Calculated properties

We ran rev-vdW-DF2 on adsorbed HI on bare Ir(111) (coverage 0.98 × 10¹⁴ cm⁻², molecular state) (remark: the same calculation in r2SCAN+rVV10 missed its lab check; at best metastable, as a reacted form is lower in r2SCAN+rVV10) and found that its adsorption energy, negative when adsorption is favourable is -0.66 eV.
When TiCl4 adsorbed on bare InP(110) (coverage 0.68 per nm², intact) is calculated with RPA@PBEsol//r²SCAN+rVV10 (remark: not checked against measurements), the adsorption energy, negative when adsorption is favourable is -1.14 eV.